Ga₅N₄P (Imm2) by r2SCAN+SOC (remark: doubtful: the gap is so narrow that the bands may be crossed or inverted) => theoretical lowest direct bandgap 0.134 eV
WPt₃In₂ (P4/mmm) by HSE06 => E_f -0.36 eV per atom
WMo (P42/mmc) by optB88-vdW => volume per atom 16.2 A^3/atom
Ca2Mg3Al (R-3m) by r2SCAN+D4 => volume per atom 26.0 A^3/atom
SrCaAuAs (F4̄3m) by r²SCAN => bulk modulus B 51 GPa
HfSi2GeO8 (Cmmm) by PBEsol => volume per atom 9.4 A^3/atom
Ni₂AgSb (Fm3̄m), using the Ni₂CuSb cell parameters by r²SCAN => wavenumber of the lowest-lying optical phonon at the Brillouin zone centre (negative if imaginary) 183.9 cm⁻¹
Hf₂Sn (Cmmm) by SG4 => density of electronic states g(E) within roughly 0.2 eV on either side of the Fermi level 0.655 states/eV per atom
Cs₂NaScH₆ (Fm3̄m) by r²SCAN => conduction-band effective mass 0.97 m_0
Ga₃AlPN₃ (Pm), -1.6% strain applied along the [100] axis by r²SCAN => E_strained − E_unstrained 3.112 meV/atom, uniaxial stress (tension positive) -4.746 GPa
Sc3RuRh2Ga3 (P-62m) by PBEsol+DMFT => maximum dynamically screened moment of a d shell in the paramagnetic state 0.070 μB, largest instantaneous d-shell magnetic moment 1.463 μB, quasiparticle mass renormalisation 1.041
Ga₂AlP₂As (I4̄m2) by PET-OMat-S (machine-learned potential) => elastic stiffness coefficient c44 57.49 GPa, Poisson's ratio from the Hill-averaged bulk and shear moduli 0.243, empirical Vickers hardness estimate 6.755 GPa, vL (polycrystal) 5.847 km s⁻¹, transverse wave speed cT in a polycrystalline solid 3.407 km s⁻¹, Debye temperature derived from elastic moduli 402.9 K
CB4Cl6O (R3m) by DD-RSH-CAM => theoretical band gap Eg 7.47 eV
ordered Ir₃Si₀.₅Ge₀.₅ (I4̄2m) by PBEsol => bulk modulus B 322 GPa
Mg₂CdZn₂Se₅ (I4̄m2) by PBEsol => volume per atom 24.9 A^3/atom
In₃AlAs₂Sb₂ (Pmm2) by r2SCAN0 => theoretical lowest direct bandgap 1.454 eV
BaCu₂TiS₃Se (P1) by M08-HX => theoretical band gap Eg 4.58 eV
K₄CdBi₂ (R3̄m) by PET-OMAD-S (machine-learned potential) => volume per atom 45.7 A^3/atom
TiZrGe (P4/nmm) by r²SCAN => E_f -0.49 eV per atom
Pt₃Cu (P6₃/mmc) by SOGGA => density of electronic states g(E) within roughly 0.2 eV on either side of the Fermi level 0.915 states/eV per atom
Sn₂PbTe₃ (P6₃22) by LAK => density of electronic states g(E) within roughly 0.4 eV on either side of the Fermi level 0.126 states/eV per atom
BaMg₄Ge₂Si (P4/mmm) by SevenNet-l3i5 (machine-learned potential) => shear modulus (VRH average) 21.02 GPa, isotropic Young's modulus in the Voigt–Reuss–Hill (VRH) scheme 54.67 GPa, elastic stiffness coefficient c11 77.18 GPa, elastic stiffness coefficient c12 29.57 GPa, elastic stiffness coefficient c13 33.23 GPa, elastic stiffness coefficient c33 64.60 GPa
Sr₂Ni₂Ru₂Si₃Ge (C2) by PBEsol => vL (polycrystal) 5.367 km s⁻¹, transverse wave speed cT in a polycrystalline solid 3.237 km s⁻¹, Debye temperature derived from elastic moduli 413.4 K
CuCdAlSe₃ (Cm) by r2SCAN+D3(BJ)-ATM => E_f -0.72 eV per atom